DFT results

## Al2CuLu (space group Cmcm, No. 63)
DFT-r2SCAN results
crystallographic density Dx: 7.08 g/cm3
E_coh: 4.33 eV atom⁻¹
density of states at the Fermi level: 0.309 per eV per atom

## double perovskite CuBiCs2Cl6 (space group Fm-3m, No. 225)
HSEsol results
computed VBM–CBM gap: 2.11 eV

## Zn3CaNa2As4 (space group Cm, No. 8)
r2SCAN+rVV10 results
crystallographic density Dx: 4.82 g/cm3
formation energy with respect to competing phases: 85 meV/atom
E_coh: 2.75 eV atom⁻¹
density of states at the Fermi level: 0.10 per eV per atom

## Cr2Te4O11 (space group P2_1/c, No. 14)
r2SCAN+U results
total magnetic moment per atom: 0.00 μ_B/atom

## Rh4Mg5Gd (space group P4/m, No. 83)
DFT-r2SCAN results
E_f: -0.50 eV atom⁻¹

## AuBr (space group Cmcm, No. 63)
DFT-HSE06 results
computed VBM–CBM gap: 2.68 eV

## CrBeCa2N4 (space group I-4, No. 82)
r2SCAN+rVV10 results
E_f: -1.01 eV atom⁻¹

## ThRb2F6 (space group P-62m, No. 189)
DFT-r2SCAN results
computed VBM–CBM gap: 7.12 eV

## BaSiB2O6 (space group Cc, No. 9)
DFT-r2SCAN results
E_f: -2.91 eV atom⁻¹

## LuAu2In (space group Fm-3m)
DFT-r2SCAN results
G-modulus: 23 GPa
elastic modulus (E): 65 GPa

## TiNi2Mg4O8 (space group I4/mmm, No. 139)
r2SCAN+U results
volume per atom: 9.9 Å^3/atom

## ThLaBr (space group P-3m1, No. 164)
r2SCAN+rVV10 results
crystallographic density Dx: 7.55 g/cm3
formation energy with respect to competing phases: 164 meV/atom
E_coh: 4.93 eV atom⁻¹
density of states at the Fermi level: 0.61 per eV per atom

## SiBr2 (space group P-1, No. 2)
r2SCAN+D4 results
total magnetic moment per atom: 0.00 μ_B/atom

## Ga3PTe3 (space group Cm, No. 8)
HSEsol results
E_f: -0.39 eV atom⁻¹

## Cd4RbS4Br (space group P3m1, No. 156)
DFT-r2SCAN results
volume per atom: 27.6 Å^3/atom

## AuLaCN2 (space group P2_1/m, No. 11)
DFT-r2SCAN results
total magnetic moment per atom: 0.00 μ_B/atom